| Formula | Space group | System | Method | Remark | Result |
|---|---|---|---|---|---|
| PbMg2Se2Te | Immm, No. 71 | - | r²SCAN | - | theoretical band-gap energy 1.0 eV |
| CaLu2O4 | Fd-3m, No. 227 | - | MACE-MPA-0+D3(BJ) (machine-learned potential) | - | GH 48.96 GPa; VRH-averaged elastic modulus E 129.4 GPa; elastic constant C11 161.7 GPa; elastic constant C12 100.5 GPa; elastic constant C44 67.10 GPa; isotropic Poisson ratio (VRH) 0.322 |
| TiMnCrO6 | P312 | +3.6% shear strain between [0001] and [1-100] | HSE06 | not the ground state | net spin moment 0.6 μ_B/atom |
| SnPtS4 | C2/m, No. 12 | - | r2SCAN+rVV10 | - | average distance from the S site to its 3 nearest neighbors 2.480 Å |